Computed values

| compound | space group | case | theory | remark | result |
|---|---|---|---|---|---|
| B₂Rh₅Sc₂Ti | P4/mbm | n-type carriers | r2SCAN with spin–orbit coupling | The undoped crystal's own electrons and holes change the coefficient by 10 μV/K or more up to 10²¹ per cm³ at 300 K, up to 10²¹ at 600 K and up to 10²¹ at 900 K, and the second set's often at heavier doping and lower temperature too. Those values hang on the overlap, and on giving electrons and holes the same relaxation time. r2SCAN can close a real gap | thermoelectric power (TEP) at 900 K with doping of 1e+18 per cubic centimetre -11 uV/K; thermoelectric power (TEP) at 900 K with doping of 1e+19 per cubic centimetre -11 uV/K; thermoelectric power (TEP) at 900 K with doping of 1e+20 per cubic centimetre -12 uV/K; thermoelectric power (TEP) at 900 K with doping of 1e+21 per cubic centimetre -12 uV/K |
| Ca₂MgN₄W | Pmn2₁ | holes | r2SCAN with spin–orbit coupling | - | thermoelectric power (TEP) at 900 K with doping of 1e+18 per cubic centimetre 780 uV/K; thermoelectric power (TEP) at 900 K with doping of 1e+19 per cubic centimetre 582 uV/K; thermoelectric power (TEP) at 900 K with doping of 1e+20 per cubic centimetre 384 uV/K; thermoelectric power (TEP) at 900 K with doping of 1e+21 per cubic centimetre 195 uV/K |
| Ge5Te4Se | C2/m | electrons | r2SCAN with spin–orbit coupling | The undoped crystal's own electrons and holes change the coefficient by 10 μV/K or more up to 10¹⁸ per cm³ at 300 K, up to 10¹⁹ at 600 K and up to 10²⁰ at 900 K, and the second set's often at heavier doping and lower temperature too. Those values, of which some even have their sign reversed, hang on the gap, and on giving electrons and holes the same relaxation time. r2SCAN usually makes a gap too narrow. HSE06 gives these bands a gap of 0.28 eV | thermoelectric power (TEP) at 900 K with doping of 1e+18 per cubic centimetre 50 uV/K; thermoelectric power (TEP) at 900 K with doping of 1e+19 per cubic centimetre 15 uV/K; thermoelectric power (TEP) at 900 K with doping of 1e+20 per cubic centimetre -200 uV/K; thermoelectric power (TEP) at 900 K with doping of 1e+21 per cubic centimetre -145 uV/K |
| As₂Ca₃P | P-62m | n-type carriers | HSE06 with spin–orbit coupling | - | thermoelectric power (TEP) at 900 K with doping of 1e+18 per cubic centimetre -245 uV/K; thermoelectric power (TEP) at 900 K with doping of 1e+19 per cubic centimetre -328 uV/K; thermoelectric power (TEP) at 900 K with doping of 1e+20 per cubic centimetre -226 uV/K; thermoelectric power (TEP) at 900 K with doping of 1e+21 per cubic centimetre -70 uV/K |
| S₄SnSr₂ | Ama2 | n-type carriers | r2SCAN with spin–orbit coupling | - | thermoelectric power (TEP) at 900 K with doping of 1e+18 per cubic centimetre -634 uV/K; thermoelectric power (TEP) at 900 K with doping of 1e+19 per cubic centimetre -437 uV/K; thermoelectric power (TEP) at 900 K with doping of 1e+20 per cubic centimetre -248 uV/K; thermoelectric power (TEP) at 900 K with doping of 1e+21 per cubic centimetre -99 uV/K |
| fergusonite NbO₄Pr | - | holes | HSE06 hybrid DFT | - | thermoelectric power (TEP) at 900 K with doping of 1e+18 per cubic centimetre 818 uV/K; thermoelectric power (TEP) at 900 K with doping of 1e+19 per cubic centimetre 619 uV/K; thermoelectric power (TEP) at 900 K with doping of 1e+20 per cubic centimetre 422 uV/K; thermoelectric power (TEP) at 900 K with doping of 1e+21 per cubic centimetre 230 uV/K |
| BaCdFP | P4/nmm | n-type carriers | r2SCAN with spin–orbit coupling | - | thermoelectric power (TEP) at 900 K with doping of 1e+18 per cubic centimetre -520 uV/K; thermoelectric power (TEP) at 900 K with doping of 1e+19 per cubic centimetre -324 uV/K; thermoelectric power (TEP) at 900 K with doping of 1e+20 per cubic centimetre -144 uV/K |
| CsLiBr2 | P4/nmm | electrons | r2SCAN with spin–orbit coupling | - | thermoelectric power (TEP) at 900 K with doping of 1e+18 per cubic centimetre -513 uV/K; thermoelectric power (TEP) at 900 K with doping of 1e+19 per cubic centimetre -317 uV/K; thermoelectric power (TEP) at 900 K with doping of 1e+20 per cubic centimetre -145 uV/K |
| alpha-CaO₈P₂Zn₂ | - | n-type carriers | r2SCAN with spin–orbit coupling | - | thermoelectric power (TEP) at 900 K with doping of 1e+18 per cubic centimetre -555 uV/K; thermoelectric power (TEP) at 900 K with doping of 1e+19 per cubic centimetre -358 uV/K; thermoelectric power (TEP) at 900 K with doping of 1e+20 per cubic centimetre -173 uV/K |
| La₃NbO₇ | Cmcm | holes | HSE06 with spin–orbit coupling | - | thermoelectric power (TEP) at 900 K with doping of 1e+18 per cubic centimetre 753 uV/K; thermoelectric power (TEP) at 900 K with doping of 1e+19 per cubic centimetre 554 uV/K; thermoelectric power (TEP) at 900 K with doping of 1e+20 per cubic centimetre 357 uV/K; thermoelectric power (TEP) at 900 K with doping of 1e+21 per cubic centimetre 169 uV/K |
| Ba2MgH6 | P-3m1 | electrons | r2SCAN with spin–orbit coupling | - | thermoelectric power (TEP) at 900 K with doping of 1e+18 per cubic centimetre -679 uV/K; thermoelectric power (TEP) at 900 K with doping of 1e+19 per cubic centimetre -482 uV/K; thermoelectric power (TEP) at 900 K with doping of 1e+20 per cubic centimetre -292 uV/K; thermoelectric power (TEP) at 900 K with doping of 1e+21 per cubic centimetre -133 uV/K |
| cubic FOY | F-43m | n-type carriers | HSE06 with spin–orbit coupling | - | thermoelectric power (TEP) at 900 K with doping of 1e+18 per cubic centimetre -826 uV/K; thermoelectric power (TEP) at 900 K with doping of 1e+19 per cubic centimetre -628 uV/K; thermoelectric power (TEP) at 900 K with doping of 1e+20 per cubic centimetre -430 uV/K; thermoelectric power (TEP) at 900 K with doping of 1e+21 per cubic centimetre -239 uV/K |